DFT-r2SCAN gives YbAl2Se4 (space group Cccm, No. 66) a mean atomic volume of 25.0 Å^3/atom. r2SCAN+rVV10 predicts that Rb3Bi3UTe8 (space group R-3m, No. 166) has a DOS effective mass md* of the conduction band of 3.3 m_0, a Nc at 300 K of 1.5e+20 cm^-3, an energy offset of the next same-spin conduction band of 0.00 eV, a hole effective mass mp* of 14 m_0, a m*_DOS,h of 12 m_0 and an effective density of states in the valence band at 300 K of 1.1e+21 cm^-3. r2SCAN+U predicts that lead nickel tungstate (Pb2NiWO6) (space group Fm-3m, No. 225) has a calculated minimum direct energy gap of 3.33 eV and a calculated band gap with SOC of 2.90 eV. DFT-r2SCAN gives Hf8C2N3 (space group C2/m, No. 12) a Fermi-level density of states of 0.37 per eV per atom. DFT-r2SCAN gives NaAuO (space group I4/mmm, No. 139) a Vzz(Na) of -1.53 ×10²¹ V/m², a Na quadrupolar asymmetry parameter ηQ of 0.48, a Na quadrupolar coupling constant CQ (absolute value) of 3.86 MHz, a frequency of the uppermost Na NQR line of 2.00 MHz, a Vzz(O) of -11.1 ×10²¹ V/m² and an O quadrupolar asymmetry parameter ηQ of 0.27. DFT-r2SCAN gives V5W4Ru (space group P4/mmm, No. 123) an interband part of Im ε(ω) at a photon energy of 0.5 eV of 68, an interband part of Im ε(ω) at a photon energy of 0.75 eV of 49, an interband part of Im ε(ω) at a photon energy of 1 eV of 43, an interband part of Im ε(ω) at a photon energy of 1.25 eV of 38, an interband part of Im ε(ω) at a photon energy of 1.5 eV of 33 and an interband part of Im ε(ω) at a photon energy of 2 eV of 26. r2SCAN+U gives Mg6MnFeO8 (space group P4/mmm, No. 123) an effective hole mass parallel to the ab plane of 4.5 m_0. DFT-r2SCAN gives Ba14SrPd (space group Amm2, No. 38) a number of electrons outside the atoms per formula unit of 0.02. DFT-r2SCAN predicts that ZrTi2Au6 (space group C2/m, No. 12) has a Fermi-level DOS including spin-orbit effects of 0.64 per eV per atom. DFT-r2SCAN gives Sr8In (space group I4/mmm, No. 139) an interband part of Im ε(ω) at a photon energy of 3 eV of 3.6 and an interband part of Im ε(ω) at a photon energy of 5 eV of 1.6. DFT-r2SCAN gives CaPt5As (space group R-3, No. 148) an interband part of Im ε(ω) at a photon energy of 0.5 eV of 86, an interband part of Im ε(ω) at a photon energy of 0.75 eV of 53, an interband part of Im ε(ω) at a photon energy of 1 eV of 50, an interband part of Im ε(ω) at a photon energy of 1.25 eV of 40, an interband part of Im ε(ω) at a photon energy of 1.5 eV of 31 and an interband part of Im ε(ω) at a photon energy of 2 eV of 25. r2SCAN+U gives AgCu2IrCl8 (space group P-1, No. 2) a mean atomic volume of 22.7 Å^3/atom. DFT-r2SCAN gives Rh2HfIn (space group P4/mmm, No. 123) a rhodium 4d occupation number per atom of 8.4, a band center ε_4d − EF of occupied Rh states of -3.07 eV, a hafnium 5d occupation number per atom of 2.8, a band center ε_5d − EF of occupied Hf states of -3.43 eV, an indium 5s occupation number per atom of 1.0 and a band center ε_5s − EF of occupied In states of -7.02 eV. DFT-r2SCAN gives Pt2SnSe3 (space group P-3m1, No. 164) an average atomic basin volume of platinum from Bader analysis of 20.0 Å^3, an average atomic basin volume of tin from Bader analysis of 21.8 Å^3 and an average atomic basin volume of selenium from Bader analysis of 22.6 Å^3. r2SCAN+rVV10 predicts that Eu3PbN (space group Pm-3m, No. 221) has a Fermi-level density of states of 1.89 per eV per atom. DFT-r2SCAN gives Hf2ZrIrCu2Al3 (space group Amm2, No. 38) a heat of formation of -0.65 eV atom⁻¹. DFT-HSE06 gives K2LiMnBr5 (space group Cmc21, No. 36) a largest magnitude of the magnetisation integrated over one Mn-centred atomic sphere of 4.42 μB. r2SCAN+U predicts that CrOF (space group P21/m) has a heat of formation of -2.58 eV atom⁻¹. DFT-r2SCAN predicts that YHfIr (space group Pnma, No. 62) has an intensity reflection coefficient at 450 nm of 41 %, an intensity reflection coefficient at 550 nm of 44 %, an intensity reflection coefficient at 633 nm of 47 % and an intensity reflection coefficient at 650 nm of 47 %. r2SCAN+rVV10 predicts that Ni2SnTe3 (space group P-3m1) has a color coordinate L* of 82, a colour parameter a* of 1, a b* of 5 and a chroma (C*ab) of 5. DFT-r2SCAN predicts that EuGa2Sb2O7 (space group R32) has an oxygen 2p occupation number per atom of 5.0 and a barycentre of the filled part of the O 2p band referenced to the valence band edge Ev of -5.99 eV. DFT-r2SCAN gives Y3Pd4As4 (space group Immm, No. 71) a mean atomic volume of 18.8 Å^3/atom. DFT-r2SCAN predicts that Ca3Pt2Sn4 (space group C2/m, No. 12) has a color coordinate L* of 73, a colour parameter a* of 4, a b* of -6 and a chroma (C*ab) of 7. DFT-r2SCAN gives Zr3AuS (space group Cmcm, No. 63) a resistivity × MFP, worst axis of 32.5 ×10⁻¹⁶ Ω m².